Calculated properties

Formula & Space group & Theory & V/N [A^3/atom] \\
\hline
NbMoO5 & I4mm & revPBE & 18.8 \\